Simulation summary

InTe2 (space group C2/m); r2SCAN+rVV10 (remark: has imaginary modes; may be too low, without LO-TO splitting); maximum phonon wavenumber: 176 cm^-1
SrVMoO6 (space group P1); r2SCAN+U (remark: without LO-TO splitting); highest optical phonon frequency at Γ: 808 cm^-1